First-principles data

HSE06 gives a near-interface O vacancy with 2 N substituted for 2 O beside it, for amorphous SiO2 on amorphous InGaZnO4 (1.3 Å into the amorphous InGaZnO4 from interface 1) (remark: one site in one model; a metastable level; the glass itself may hold the carrier; includes a wider rearrangement of the stack; an unsure charge correction; this method missed its lab check) a transition level above valence band of amorphous InGaZnO4 (+2/+1) of 2.25 eV.